HSE gives interstitial Ge in diamond cubic Si [Fd-3m] (charge +1, spin 1/2, about C3v symmetry, nucleus: Ge with 7 Si at 2.46 to 2.71 Å, part of the defect and with the most spin) (remark: this charge is never the stable one; probably depends on the cell's size) a Voronoi atomic spin population ρ of 0.186 electrons, a net s-electron spin within the atom's projector augmented-wave sphere of 0.004 electrons, a local p-channel spin population (PAW-sphere projection) of 0.097 electrons and an integrated d spin density inside the atomic PAW sphere of 0.005 electrons.